With r2SCAN+rVV10, we obtain for a 4-atom Rh cluster on a free monolayer of MoS2, with one top S in 16 missing (lowest form found, unreacted with the surface) (remark: this method missed its lab check; each separated part has a vacancy of its own; rests on an intact structure that is metastable against reacting with the surface) an average adatom–adatom binding energy per atom of the cluster, isolated-adatom reference (positive = attractive) of -0.60 eV, an adatom detachment energy (one atom, final state an isolated adatom) of -1.02 eV and a binding energy relative to separate adsorbed clusters of 2 and 2 atoms (positive if bound) of 0.05 eV.